Calculated properties

1. reaction NiCp(NO)(g) + 5/2 H2(g) → Ni(s) + 5/2 C2H4(g) + NO(g): optB88-vdW//rev-vdW-DF2 (remark: this method missed its lab check, putting depositions too far uphill) reaction energy from total electronic energies 0.76 eV, ΔG_rxn (200 °C, each gas at 1 bar) 0.61 eV, ΔG_rxn (300 °C, each gas at 1 bar) 0.52 eV, ΔG_rxn (400 °C, each gas at 1 bar) 0.43 eV
2. reaction Ni(iPr-dad)2(g) + SiH4(g) → NiSi(s) + 2 iPr-dad(g) + 2 H2(g), iPr-dad: 1,4-diisopropyl-1,4-diazabutadiene: optB88-vdW//rev-vdW-DF2 (remark: this method missed its lab check, putting depositions too far uphill) reaction energy from total electronic energies -0.07 eV, ΔG_rxn (200 °C, each gas at 1 bar) -1.74 eV, ΔG_rxn (300 °C, each gas at 1 bar) -2.06 eV, ΔG_rxn (400 °C, each gas at 1 bar) -2.38 eV
3. the reaction 3 Zr(CH3)2Cp2(g) + 2 SiCl4(g) → ZrSi2(s) + 2 ZrCl4(g) + 6 C2H4(g) + 12 C2H2(g): RPBE//rev-vdW-DF2 (remark: this method missed its lab check, putting depositions too far uphill) reaction energy from total electronic energies 23.79 eV, ΔG_rxn (200 °C, each gas at 1 bar) 10.64 eV, ΔG_rxn (300 °C, each gas at 1 bar) 8.15 eV, ΔG_rxn (400 °C, each gas at 1 bar) 5.67 eV
4. the reaction RuCl2(CO)3(g) + 5/3 Al(CH3)3(g) → RuAl(s) + 2/3 AlCl3(g) + 5/2 C2H6(g) + 3 CO(g): rev-vdW-DF2 (remark: this method missed its lab check, putting depositions too far uphill) reaction energy from total electronic energies -2.60 eV, ΔG_rxn (200 °C, each gas at 1 bar) -4.25 eV, ΔG_rxn (300 °C, each gas at 1 bar) -4.60 eV, ΔG_rxn (400 °C, each gas at 1 bar) -4.93 eV
5. reaction 3 WOF4(g) + 3/4 (CH3)3CNH2(g) → W(s) + 2 WF6(g) + 3 CO(g) + 33/8 H2(g) + 3/8 N2(g): RPBE//rev-vdW-DF2 (remark: this method missed its lab check, putting depositions too far uphill) reaction energy from total electronic energies 7.53 eV, ΔG_rxn (200 °C, each gas at 1 bar) 3.02 eV, ΔG_rxn (300 °C, each gas at 1 bar) 2.28 eV, ΔG_rxn (400 °C, each gas at 1 bar) 1.53 eV
6. overall reaction Rh(CH2CHCH2)(CO)2 (g) + 4 O2 (g) → Rh (s) + 5 CO2 (g) + 5/2 H2 (g): RPBE//rev-vdW-DF2 (remark: this method missed its lab check, putting depositions too far uphill) reaction energy from total electronic energies -16.51 eV, ΔG_rxn (200 °C, each gas at 1 bar) -17.83 eV, ΔG_rxn (300 °C, each gas at 1 bar) -18.04 eV, ΔG_rxn (400 °C, each gas at 1 bar) -18.26 eV
7. the reaction TiCpCl3(g) + 17/3 SiH2Cl2(g) → TiSi2(s) + 5/3 CH3CCH(g) + 11/3 SiCl2(g) + 4/3 H2(g) + 7 HCl(g): rev-vdW-DF2 (remark: this method missed its lab check, putting depositions too far uphill) reaction energy from total electronic energies 13.12 eV, ΔG_rxn (200 °C, each gas at 1 bar) 7.99 eV, ΔG_rxn (300 °C, each gas at 1 bar) 7.00 eV, ΔG_rxn (400 °C, each gas at 1 bar) 6.01 eV
8. the reaction CoCp(CO)2(g) + 1/2 CH3CH2OH(g) → Co(s) + CpH(g) + 1/2 CH3CHO(g) + 2 CO(g): optB88-vdW//rev-vdW-DF2 (remark: this method missed its lab check, putting depositions too far uphill) reaction energy from total electronic energies 2.09 eV, ΔG_rxn (200 °C, each gas at 1 bar) 0.48 eV, ΔG_rxn (300 °C, each gas at 1 bar) 0.18 eV, ΔG_rxn (400 °C, each gas at 1 bar) -0.11 eV